At the r²SCAN+rVV10 level, Mn₃GaC [Pm-3m, no. 221] shows a shear modulus of elasticity of 71 GPa and an elastic modulus (E) of 178 GPa.

At the r2SCAN level, Lu₂CSe [P6₃/mmc, no. 194] shows a shear modulus of elasticity of 85 GPa and an elastic modulus (E) of 203 GPa.

At the r²SCAN+rVV10 level, Sr3MgSe4 [P4/mmm] shows a shear modulus of elasticity of 32 GPa and an elastic modulus (E) of 79 GPa.

At the r²SCAN+rVV10 level, Pt2Mo-type VNi2 [Immm] shows a shear modulus of elasticity of 98 GPa and an elastic modulus (E) of 260 GPa.

At the r2SCAN level, RbPt₄Ga₄ [I4/m, no. 87] shows a shear modulus of elasticity of 15 GPa and an elastic modulus (E) of 43 GPa.

According to r2SCAN, MnZn₅ [Cmmm, no. 65] has a shear modulus of elasticity of 44 GPa and an elastic modulus (E) of 115 GPa.

At the r2SCAN level, BaPd₃Ag₂ [P6/mmm, no. 191] shows a shear modulus of elasticity of 39 GPa and an elastic modulus (E) of 103 GPa.

At the r2SCAN level, Mn₂Co₃Ga [Cmmm, no. 65] shows a shear modulus of elasticity of 99 GPa and an elastic modulus (E) of 248 GPa.

According to r²SCAN+rVV10, HgCrTeO₆ [C2/c, no. 15] has a shear modulus of elasticity of 38 GPa and an elastic modulus (E) of 99 GPa.

At the r²SCAN+rVV10 level, Sb₈S₃ [R-3m, no. 166] shows a shear modulus of elasticity of 23 GPa and an elastic modulus (E) of 57 GPa.

According to r²SCAN+rVV10, Mn₃WO₆ [R-3, no. 148] has a shear modulus of elasticity of 48 GPa and an elastic modulus (E) of 130 GPa.

At the r²SCAN+rVV10 level, PrBi [Fm-3m, no. 225] shows a shear modulus of elasticity of 33 GPa and an elastic modulus (E) of 83 GPa.

According to r2SCAN, Sc₂TiO₅ [Pnma, no. 62] has a shear modulus of elasticity of 70 GPa and an elastic modulus (E) of 182 GPa.

At the r²SCAN+rVV10 level, InSb₄Te₇ [P-3m1, no. 164] shows a shear modulus of elasticity of 17 GPa and an elastic modulus (E) of 43 GPa.

At the r2SCAN level, Sr2P2S6 [P21/c] shows a shear modulus of elasticity of 17 GPa and an elastic modulus (E) of 43 GPa.

According to r²SCAN+U, PbNi₆Mn₂Te₃O₁₈ [P6₃/m, no. 176] has a shear modulus of elasticity of 75 GPa and an elastic modulus (E) of 195 GPa.

According to r2SCAN, Sc₂Pd₃Ag₃ [Pmmm, no. 47] has a shear modulus of elasticity of 19 GPa and an elastic modulus (E) of 54 GPa.

According to r2SCAN, Li₃Mg₄Al₂ [P-3m1, no. 164] has a shear modulus of elasticity of 31 GPa and an elastic modulus (E) of 75 GPa.

At the r2SCAN level, LaPt2Zn4 [P42/mnm] shows a shear modulus of elasticity of 27 GPa and an elastic modulus (E) of 76 GPa.

At the r2SCAN level, perovskite-type YRh₃B [Pm-3m, no. 221] shows a shear modulus of elasticity of 93 GPa and an elastic modulus (E) of 240 GPa.

According to LDA, HfPd [Pm-3m, no. 221] has a shear modulus of elasticity of 24 GPa and an elastic modulus (E) of 69 GPa.

According to r2SCAN, Ta₅Au [Cmmm, no. 65] has a shear modulus of elasticity of 61 GPa and an elastic modulus (E) of 167 GPa.

At the r²SCAN+U level, Ta₂MoO₆ [P-31m, no. 162] shows a shear modulus of elasticity of 93 GPa and an elastic modulus (E) of 241 GPa.

According to r2SCAN, Fe₅Ni₄ [I4/mmm, no. 139] has a shear modulus of elasticity of 72 GPa and an elastic modulus (E) of 193 GPa.

According to PBEsol, Ni₃In₂Se₂ [R-3m, no. 166] has a shear modulus of elasticity of 36 GPa and an elastic modulus (E) of 96 GPa.

At the r²SCAN+U level, Ba8Cr7AsF40 [P1] shows a shear modulus of elasticity of 21 GPa and an elastic modulus (E) of 56 GPa.

At the r2SCAN level, CoOs7 [P-6m2] shows a shear modulus of elasticity of 233 GPa and an elastic modulus (E) of 584 GPa.

According to r2SCAN, NdTh₂Pd₂Si₄ [C2/m, no. 12] has a shear modulus of elasticity of 62 GPa and an elastic modulus (E) of 159 GPa.

At the r²SCAN+U+rVV10 level, double perovskite Mn₂CrSbO₆ shows a shear modulus of elasticity of 95 GPa and an elastic modulus (E) of 246 GPa.

At the r2SCAN level, TiNiZn2 [F-43m] shows a shear modulus of elasticity of 54 GPa and an elastic modulus (E) of 144 GPa.

At the r2SCAN level, Ni₂PtSi [P4/mbm, no. 127] shows a shear modulus of elasticity of 101 GPa and an elastic modulus (E) of 266 GPa.

According to r²SCAN+rVV10, Ba₂PdAl [R3m, no. 160] has a shear modulus of elasticity of 3 GPa and an elastic modulus (E) of 7 GPa.